Simulation summary

[DFT (r2SCAN)] marcasite-type RuN2(101) surface, terminated by N over Ru: surface relaxation Δz of the outer N atoms (relative to the slab center, outward positive) = -0.12 Å
[DFT (r2SCAN)] scrutinyite-type SnO2(010) surface, terminated by 2 O over Sn: surface relaxation Δz of the outer O atoms (relative to the slab center, outward positive) = 0.05 Å
[DFT (r2SCAN)] NaMg(SO4)F(100) surface (space group C2/c), terminated by O over O and NaMgSF: surface relaxation Δz of the outer O atoms (relative to the slab center, outward positive) = 0.03 Å
[DFT (r2SCAN)] YAuSi(0001) surface (space group P63/mmc), terminated by a half layer of Y over AuSi: surface relaxation Δz of the outer Y atoms (relative to the slab center, outward positive) = -0.42 Å
[DFT (r2SCAN)] rhombohedral MoB2(10-14) surface, terminated by MoB2 over MoB2: surface relaxation Δz of the outer Mo atoms (relative to the slab center, outward positive) = -0.16 Å
[DFT (r2SCAN)] MoSn2 (space group P6222), (10-10) surface, ending in half a plane of Mo2Sn4 over Sn: surface relaxation Δz of the outer Mo atoms (relative to the slab center, outward positive) = -0.19 Å
[DFT (r2SCAN)] CaAs2O6(10-11) surface (space group P-31m), terminated by O over O and As: surface relaxation Δz of the outer O atoms (relative to the slab center, outward positive) = -0.06 Å
[DFT (r2SCAN)] DyMnB4 (space group Pbam), (110) surface, ending in DyB over B: surface relaxation Δz of the outer B atoms (relative to the slab center, outward positive) = -0.13 Å, surface relaxation Δz of the outer Dy atoms (relative to the slab center, outward positive) = -0.03 Å
[DFT (r2SCAN)] β-Zr2N2S(10-10) surface, terminated by a half layer of S over ZrN: surface relaxation Δz of the outer S atoms (relative to the slab center, outward positive) = 0.06 Å
[DFT (r2SCAN)] BaSr5O6 (space group C2/m), (10-1) surface, ending in BaSr5O6 over BaSr5O6: surface relaxation Δz of the outer O atoms (relative to the slab center, outward positive) = -0.10 Å, surface relaxation Δz of the outer Ba atoms (relative to the slab center, outward positive) = 0.15 Å, surface relaxation Δz of the outer Sr atoms (relative to the slab center, outward positive) = -0.06 Å
[r2SCAN+U] Y2V2O7(01-1) surface (space group P-1), terminated by O over 2 V: surface relaxation Δz of the outer O atoms (relative to the slab center, outward positive) = 1.12 Å
[DFT (r2SCAN)] Y2SiO4(CO3) (space group P-1), (010) facet, terminated by O (out of OC) over C (out of OC) and O: surface relaxation Δz of the outer O atoms (relative to the slab center, outward positive) = -0.19 Å
[r2SCAN+rVV10] CuHg2GaSe4(110) surface (space group I-42m), terminated by a half layer of Hg2Se2 over CuGaSe2: surface relaxation Δz of the outer Hg atoms (relative to the slab center, outward positive) = -0.75 Å, surface relaxation Δz of the outer Se atoms (relative to the slab center, outward positive) = 0.11 Å
[DFT (r2SCAN)] LiZr2(AsO4)3(01-12) surface (space group R-3c), terminated by a half layer of Li over O: surface relaxation Δz of the outer Li atoms (relative to the slab center, outward positive) = -0.88 Å
[DFT (r2SCAN)] Ba4Sr8Ca (space group R-3m), (10-113) surface, ending in Ba4Sr8Ca over Ba4Sr8Ca: surface relaxation Δz of the outer Ca atoms (relative to the slab center, outward positive) = -0.54 Å
[DFT (r2SCAN)] švenekite (CaH4As2O8), (1-10) facet, terminated by H over O: surface relaxation Δz of the outer H atoms (relative to the slab center, outward positive) = -0.38 Å